Calculated properties

a mean-field microkinetic model on rev-vdW-DF2 (worse than guessing on published processes) predicts that thermal ALD of W on W(110) from WOCl4, then H2O (doses: 10 Pa for 2 s then 100 Pa for 10 s, with 5 s purges) (remark: this model missed its lab check; saturation is unsure, as dense layers rebuild the surface; no growth of W, with solid W17O47 favoured; that may be false, as this functional puts deposition too far uphill) has a net W growth per cycle (100 °C) of 0.00 atoms/nm², a net W growth per cycle (200 °C) of 0.00 atoms/nm², a net W growth per cycle (300 °C) of 0.00 atoms/nm² and a net W growth per cycle (400 °C) of 0.00 atoms/nm².